LaAuIn5 (P4/mmm), neutral La-on-Au antisite, 28-atom cell by DFT-PBEsol => density of states within about 0.4 eV of the Fermi level 0.526 states/eV per atom
Ti2TaRu4Al (R3m) by DFT-HSE06 => density of states within about 0.4 eV of the Fermi level 0.052 states/eV per atom
cubic NbMnIrAl (F-43m, No. 216), Ga replacing Al, 25% Ga doping by DFT (LDA) (remark: doubtful: the average over energy may be far from the value at the Fermi level itself, and can even change the other way) => density of states within about 0.4 eV of the Fermi level 0.316 states/eV per atom
monoclinic WMoSTe$_3$ (Pm, No. 6), neutral Mo vacancy (8-fold site), 24-atom simulation cell by SG4 => density of states within about 0.4 eV of the Fermi level 0.478 states/eV per atom
rhombohedral Pd$_5$Sn (R32, No. 155) by TM => density of states within about 0.4 eV of the Fermi level 0.748 states/eV per atom
cubic U$_3$Bi$_4$ (I-43d, No. 220), Pb replacing Bi, 6.25% Pb doping by DFT-PBEsol => density of states within about 0.4 eV of the Fermi level 2.803 states/eV per atom, spin polarisation near the Fermi level 79.67 %, net spin moment of the cell 25.87 μB, largest spin moment on one atom 2.054 μB
orthorhombic Pt$_2$Pd$_4$B (Fddd, No. 70), neutral Pt vacancy, 28-atom simulation cell by r2SCAN+SOC => density of states within about 0.4 eV of the Fermi level 0.825 states/eV per atom
rhombohedral Sc$_2$SnAs (R-3m, No. 166), Hf replacing Sc, 1/14 substitution by DFT-PBEsol => density of states within about 0.4 eV of the Fermi level 0.374 states/eV per atom
Zr6TiBi2 (P-62m), Hf substituting for Zr (14-fold site), 16.7% Hf by DFT (LDA) => density of states within about 0.4 eV of the Fermi level 0.776 states/eV per atom
trigonal NbW$_6$CN$_6$ (P3m1, No. 156), As replacing N (site 4 of 6), 16.7% As doping by DFT-r2SCAN => density of states within about 0.4 eV of the Fermi level 0.395 states/eV per atom
monoclinic Ti$_2$Nb$_4$N$_3$ (Cm, No. 8), W replacing Nb (site 3 of 3), 1/12 substitution by MVS => density of states within about 0.4 eV of the Fermi level 0.364 states/eV per atom
monoclinic BaGaSnSb$_3$ (P2$_1$/m, No. 11) by optB86b-vdW => density of states within about 0.4 eV of the Fermi level 0.241 states/eV per atom
tetragonal TiAgZn$_6$ (P4/mmm, No. 123), Sc replacing Ti, 1/4 substitution by r2SCAN+SOC => density of states within about 0.4 eV of the Fermi level 0.338 states/eV per atom
tetragonal NpAu$_2$Si$_2$ (I4/mmm, No. 139), neutral Si vacancy, 25-atom simulation cell by DFT-HSE06 => density of states within about 0.4 eV of the Fermi level 0.231 states/eV per atom, spin polarisation near the Fermi level -2.06 %, net spin moment of the cell 20.05 μB, largest spin moment on one atom 3.760 μB
LaAuAs (P63/mmc) by DFT-PBEsol => density of states within about 0.4 eV of the Fermi level 0.664 states/eV per atom
rhombohedral LaCuO$_3$, Re replacing Cu, 1/8 substitution by DFT-PBEsol => density of states within about 0.4 eV of the Fermi level 0.224 states/eV per atom